[r²SCAN] O vacancy with 2 added Cl atoms near the amorphous Al2O3/amorphous InGaZnO4 interface, a-Al2O3 side of interface 1, d = 0.6 Å (remark: one site in one model; a lower structure may be missing; not checked against measurements): reaction energy of passivation with Cl2 as the atomic reservoir, E_F at midgap of amorphous InGaZnO4 (negative if exothermic) = 0.08 eV, passivation reaction energy (negative if exothermic) from 2 HCl, releasing H2, Fermi level at mid-gap of amorphous InGaZnO4 = 2.01 eV
[HISS] Si dangling bond with three O neighbors and an added Cl atom near the polar 4H-SiC/SiO2 interface, 4.6 Å deep in amorphous SiO2 measured from interface 1, SiO2 on the (0001) Si face of 4H-SiC (remark: one site in one model; the site was built around H, so may be tight; a lower structure may be missing; not checked against measurements): energy of the passivation reaction with atoms taken from or returned to Cl2 molecules, for a Fermi level in the middle of the 4H-SiC band gap (negative when exothermic) = -2.92 eV, passivation reaction energy (negative if exothermic) from HCl, releasing 1/2 H2 (Fermi level at mid-gap of 4H-SiC) = -1.90 eV
[r²SCAN] Si dangling bond (backed by two N and one O) with added Cl near the interface of SiO2 on Si3N4, a-Si3N4 side of interface 2, d = 0.7 Å (remark: one site in one model; the site was built around H, so may be tight; a lower structure may be missing; not checked against measurements): reaction energy of passivation with Cl2 as the atomic reservoir, E_F at midgap of amorphous Si3N4 (negative if exothermic) = -2.88 eV, passivation reaction energy with HCl as source and 1/2 H2 as by-product, E_F at mid-gap of amorphous Si3N4 (negative if exothermic) = -1.91 eV